DFT results

formula; space group; system; method; formation enthalpy [eV]
ordered MgGe0.5Si0.5O3; R3, no. 146; neutral Ge self-interstitial, 40-atom cell, from the pure elements; DFT-PBE; 7.85
ordered Hg0.25Zn0.75S0.75Se0.25; P3m1, no. 156; neutral S-on-Se antisite, 32-atom cell, from the pure elements; DFT-PBEsol; -0.29